| formula | space group | system | method | average strain perpendicular to the loading direction [%] |
|---|---|---|---|---|
| Ga2BP3 | #156 | ε_[0001] = -2.4%, uniaxial | r2SCAN meta-GGA | 0.491 |
| ordered SrScIn0.75Ga0.25 | #107 | ε_[110] = -1%, uniaxial | DFT (PBEsol) | 0.295 |
| Sc3Cu2Zn | #123 | ε_[110] = +0.5%, uniaxial | r2SCAN meta-GGA | -0.138 |
| LaCr2Si2C | P4/mmm | +0.5% uniaxial strain along [001] | r2SCAN meta-GGA | -0.077 |